Calculated properties

Q: What does DFT-r2SCAN give for O at a vacancy trap on the C sublattice of hexagonal Ti3SiC2 (space group P63/mmc) (O adjacent to 6 Ti)?
A: The q_Bader(O) is -1.42 e and the volume of the O atom's Bader basin is 10.4 Å3.

Task: estimate the CCSD(T)//ωB97X-D3(BJ) result for the gas-phase dissociative ionization e⁻ + TiCl4(NCMe) → TiCl4⁺ + MeCN + 2 e⁻ (NCMe: acetonitrile) (remark: not checked against measurements; some of this molecule's thresholds have a large triples correction).
Answer: thermodynamic threshold energy at 0 K 11.78 eV

Q: What does DFT-HSE06 give for an O-vacancy–H complex near the interface of Hf0.5Zr0.5O2 on SiO2 on Si(001) (0.1 Å into amorphous Hf0.5Zr0.5O2 from interface 2, the first SiO2/Hf0.5Zr0.5O2 interface) (remark: one site in one model; shallow levels aren't counted; the passivant doesn't stay bonded at the defect; includes a wider rearrangement of the stack; its depth differs with its charge)?
A: The preferred charge state for a Fermi level at the Si valence-band edge is 3 e and the defect charge state with the Fermi level at the Si conduction band edge is 1 e.

Task: estimate the rev-vdW-DF2 on r2SCAN+rVV10 geometries result for the reaction Si-O + HCl → Si-Cl + H-O of one molecule with one Si-O bond in vitreous Si4O5N2 (attack at the Si of one SiO3N1 unit, 1.63 Å bond picked for low saddle-point energy, leaving O shared by 2 Si with a bridging angle of 131°) (remark: not checked against measurements; a learned potential made the glass).
Answer: relative energy ΔE of the reactant complex (free gas + empty glass = 0) -0.40 eV

Task: estimate the r2SCAN on HSE06 geometries result for Ge on C's site next to interstitial C in C (space group Fd-3m) (charge -1, spin 1/2, about Cs symmetry, nucleus: C with 3 C at 1.40 to 1.44 Å and 1 Ge at 1.81 Å, 1.4 Å from the atom with the most spin) (remark: in a test radical the isotropic part was over 25% off the all-electron value).
Answer: isotropic ¹³C hyperfine coupling constant -29.7 MHz and dipolar part of the ¹³C hyperfine interaction, (A∥ − A_iso)/2 -1.25 MHz

Q: What does ωB97M-V/C-PCM//B3LYP-D4 with no outer waters give for the complexation equilibrium Au(C2H3N3)(H2O)⁺ + C2H3N3 = Au(C2H3N3)2⁺ + H2O in aqueous medium (ligand, in any protonation state: 1,2,4-triazole) (remark: the same calculation in ωB97M-V/SMD missed its lab check)?
A: The base-10 logarithm of the binding constant K at 25 °C is 9.9.

Q: What does ωB97M-V//ωB97X-D3(BJ) give for the gas-phase abstraction Cu(P(CH3)3)(acac) + Cl → Cu(P(CH2)(CH3)2)(acac) + HCl (acac: acetylacetonate) (remark: this method missed its lab check on transition metals' reaction enthalpies)?
A: The heat of reaction ΔH at 298 K is -13.5 kJ mol⁻¹, the reaction Gibbs free energy (T = 100 °C, p = 1 bar) is -20.4 kJ mol⁻¹, the reaction Gibbs free energy (T = 200 °C, p = 1 bar) is -22.2 kJ mol⁻¹, the reaction Gibbs free energy (T = 300 °C, p = 1 bar) is -24.0 kJ mol⁻¹ and the reaction Gibbs free energy (T = 400 °C, p = 1 bar) is -25.9 kJ mol⁻¹.

Q: What does PBEsol on rescaled r2SCAN geometries give for He trapped at a vacancy of Si in Mo3Si (space group Pm-3n) (He next to 2 Mo and 4 Si, one Mo atom moved from its own site to a site of Si, including the vacancy's formation, He taken from He gas, removed Si referred to the pure element) (remark: not checked against measurements)?
A: The solution energy without ZPE correction is 6.20 eV and the E_sol incl. r2SCAN ZPE is 6.29 eV.

Q: What does DD-RSH-CAM give for a molybdenum interstitial defect (Mo_i) in rutile TiO2 (remark: a lower state may be missing; less sure for a partly filled d or f shell; the guest may have taken a host atom's site; this method missed its lab check)?
A: The ε(5+/3+) − Ev is 2.94 eV and the Ec − ε(5+/3+) is 1.18 eV.

Q: What does DFT-HSE06 give for a selenium dopant on an oxygen site (Se_O) in wurtzite BeO?
A: The nearest-neighbor Se-O distance (charge state +6) is 1.73 Å, the Se off-site displacement, q = +6 is 1.27 Å, the nearest-neighbor Se-O distance (charge state +4) is 1.83 Å, the Se off-site displacement, q = +4 is 0.60 Å, the nearest-neighbor Se-O distance (charge state +2) is 1.91 Å and the Se off-site displacement, q = +2 is 0.27 Å.

Q: What does HSE06-D3(BJ)//r2SCAN+rVV10 give for the reaction O-SiH3* + OH → O-SiH2(OH)* + H (ligand's substitution by a radical; following O-H* + SiH3(NiPr2) → O-SiH3* + HNiPr2; the grafted Si is bonded to one O of the surface) on α-cristobalite SiO2(101) surface with 4.9 single silanol groups/nm² (simulation cell of area 1.63 nm²) (remark: not checked against measurements; no saddle was found)?
A: The overall Ea (max. rise from any state to a later state, incl. desorption) is 0.05 eV.

Q: What does DFT-r2SCAN give for an antimony dopant on an aluminum site (Sb_Al) in tetragonal TiAlN2 (space group I41/amd) (ordered alloy)?
A: The q_Bader(Sb) is 2.49 e, the Sb magnetic moment is 0 μB, the defect relaxation volume is 9.6 Å3 and the closest Sb-N contact is 2.05 Å.

Task: estimate the r2SCAN+rVV10 result for the reaction SiCl3* → SiCl2* + Cl* (decomposition of an adsorbed fragment; the group's Cl moves to a surface Ge atom that is two bonds from its site, and its Si atom bonds to a surface Ge atom that is two bonds from its site) at the two atoms of one dimer (Ge-SiCl3 and Ge-Cl) on clean Ge(001)-(2×1) apart from the reaction site (surface supercell of 2.56 nm²) (remark: this method missed its lab check on barriers; a state with two lone dangling bonds may have a lower, spin-polarized form; the saddle may be that of another motion).
Answer: barrier height 1.21 eV and reverse barrier 0.84 eV

Task: estimate the DFT-r2SCAN result for Ti migration by the vacancy mechanism in Al (space group Fm-3m) (on Al's site, paired with a vacancy of Al) (remark: not checked against measurements).
Answer: migration barrier in all three dimensions 1.70 eV, E_saddle,max (solute hops) − E_min (solute–vacancy pair) 1.70 eV and solute–vacancy binding energy (positive = attractive) 0.09 eV

Q: What does harmonic transition-state theory on r2SCAN+rVV10//rev-vdW-DF2 give for the reaction Sc(N(CH3)2)3* → Sc(CH3NCH2)(N(CH3)2)2* + H* on Al/Sc-terminated Al3Sc(111) precovered with 3.4 CH3CH(CH2)CH3 per nm² (A = 2.03 nm²) (remark: the same calculation in rev-vdW-DF2 missed its lab check on clean surfaces' barriers; may be too fast, as any rise to the separated fragments isn't counted)?
A: The log10 kf(200 °C) in s⁻¹ is -2.6, the log10 kf(300 °C) in s⁻¹ is -0.5, the log10 kf(400 °C) in s⁻¹ is 1.0 and the common logarithm of the reaction probability per surface collision from the gas phase at 300 °C, layer blocking not included is -10.9.

Task: estimate the optB88-vdW//rev-vdW-DF2 result for NH3 on Rh(111) with 11.9 preadsorbed O atoms per nm² (A = 1.01 nm²) (remark: the same calculation in rev-vdW-DF2 missed its lab check on clean surfaces).
Answer: adsorption energy E_ads (negative = bound) -1.49 eV and coverage-induced change in adsorption energy from the clean surface (positive if weaker) -0.36 eV

Q: What does rev-vdW-DF2 give for RhCl3* + H* → RhCl2* + HCl* over the Al/Rh-terminated (110) face of RhAl at an initial H coverage of 11.9 nm⁻² (A = 1.01 nm²) (remark: the layer rearranges into a higher form than its reference, and a lower one may exist)?
A: The breaking Rh-Cl bond distance at the TS is 4.06 Å, the length of the forming Cl-H bond in the transition state is 1.50 Å, the abs(ν_imag) at the TS, rigid slab is 295 cm-1, the total net Bader charge of the adsorbed species in the TS geometry is -1.56 e and the ZPE correction to Ea,fwd is -0.08 eV.

Q: What does RPBE ΔSCF on r2SCAN+rVV10 geometries give for an I atom (in I3Ti; bonded to Ti, and to 3 Mo of the surface; one of 3 alike) of reacted TiI4 (split into I3Ti (on Mo) and I (on Mo)) on pristine Mo(110) (0.89 nm⁻² coverage) (remark: its lab check passed, but had no case like this; other products may be lower)?
A: The I 3d5/2 binding energy (referenced to the Fermi level, calibrated to one measured line) is 620.51 eV.

Q: What does r2SCAN+rVV10 on rev-vdW-DF2 geometries give for an ordered monolayer of the carboxylic acid C8H8O2 (R-COOH → RCOO* + ½ H2, R = benzyl) on pristine Ru(0001) (molecular coverage 4.54 nm⁻², 2 per periodic cell) (remark: this kind of calculation missed its lab check; such changes were mostly too negative)?
A: The work function change upon coating is -1.38 eV.

Task: estimate the DFT-r2SCAN result for Pd migration by the interstitial mechanism in MgO (space group Fm-3m) (path: the lowest for long-range travel, charge +2) (remark: a doubtful electronic state; not checked against measurements).
Answer: diffusion barrier 0.90 eV, migration volume ΔVm = ∂Em/∂P -1.4 Å3, dE_m/dε for in-plane biaxial strain, (001) plane (ε > 0 in tension, min. over orientations) -37 meV/%, biaxial strain sensitivity of the activation energy for migration, (001) plane, tension positive, signed maximum over orientations 48 meV/%, lowest (signed) strain coefficient of the migration energy among orientations, under uniaxial tension along [110] -30 meV/% and largest (most positive) strain coefficient of the migration energy among orientations, under uniaxial tension along [110] 27 meV/%

Q: What does r2SCAN+rVV10 on r2SCAN geometries give for one impact of a neutral 25 eV Ar atom on unpassivated a-Al2O3 (normal incidence, aimed 0.1 Å from the highest Al atom, along a line passing 0.10 Å from Al 0.5 Å below the top and 1.69 Å from O at the top, slab at 0 K) (remark: not checked against measurements; one trajectory, not a mean; a learned potential made the glass)?
A: The E(relaxed slab) + E(departed species at rest) − E(initial slab) − E(free projectile) is 0.43 eV.

Task: estimate the harmonic transition-state theory on RPBE//rev-vdW-DF2 result for the surface step Ti(C6H6)2* → Ti(C6H6)* + C6H6* on silicon/titanium-terminated C54-TiSi2(131), cell axes a < b < c (remark: the saddle is mainly another motion than the bond's breaking).
Answer: log10 kf(200 °C) in s⁻¹ 0.6, log10 kf(300 °C) in s⁻¹ 2.6, log10 kf(400 °C) in s⁻¹ 3.9, log10 of the reverse rate coefficient in s⁻¹ per surface site at 300 °C, for unit coverages of the reacting species -7.7 and log10 of the reactive sticking probability at 300 °C -12.9

Task: estimate the DFT (LDA) result for Be-doped rock-salt ZnO (4 Be replacing Zn in 16 formula units) (single quasirandom supercell, lattice fixed at its zero-stress parameters, P1 symmetry, a ≤ b ≤ c in pseudocubic notation, single-domain state at 0 K) (remark: the same calculation in r2SCAN+rVV10 missed its lab check; the rock-salt cell is probably only metastable; the rock-salt cell is far from its ideal form; functionals give different forms of the rock-salt cell).
Answer: lowest principal static dielectric constant 14.1, principal static dielectric constant ε2 (ε1 ≤ ε2 ≤ ε3) 14.9 and maximum static dielectric eigenvalue ε_max 20.3

Q: What does optB86b-vdW give for a bilayer of MoSiGeN4 (N-Ge-N-Mo-N-Si-N from the bottom) on WSi2N4 sliding from AbBcBbA BaAcAaB to AbBcBbA CbBaBbC stacking (registry given bottom first, anions in caps, strained to a shared lattice constant a) (remark: not checked against measurements; this method probably binds layers somewhat too strongly)?
A: The interlayer binding energy (in AbBcBbA BaAcAaB stacking) is 28.72 meV/Å², the sliding barrier (out of AbBcBbA BaAcAaB stacking) is 36.35 meV per unit cell, the sliding barrier per area (out of AbBcBbA BaAcAaB stacking) is 4.890 meV/Å² and the sliding barrier (out of AbBcBbA CbBaBbC stacking) is 1.09 meV per unit cell.